Simulation summary

* NiPdSn4 (P4/mmm): DFT (r2SCAN) cell volume per atom 21.4 A^3/atom
* BeNaCl$_3$ (P$\bar{1}$): r2SCAN+rVV10 shifted to the HSE06 gap direct absorption edge (α = 1 μm⁻¹) 7.27 eV, calculated absorption edge offset above E$_g$ 0.17 eV, direct absorption edge (α = 10 μm⁻¹) 7.93 eV, direct-transition absorption coefficient α(589 nm) 0.00 per μm, limiting efficiency of a 0.5-micrometre-thick solar cell based on the direct absorption spectrum 0.0 %
* AuAgLa (Immm): DFT (r2SCAN) La 5d partial density of states at the Fermi level per eV per La atom 1.29, La 4f partial density of states at the Fermi level per eV per La atom 0.16, Ag 4d partial density of states at the Fermi level per eV per Ag atom 0.037, Au 5d partial density of states at the Fermi level per eV per Au atom 0.060
* Al$_4$Pt$_3$Pd (R3): DFT (r2SCAN) minimum platinum–aluminum bond distance d$_{min}$ 2.58 Å, minimum palladium–aluminum bond distance d$_{min}$ 2.59 Å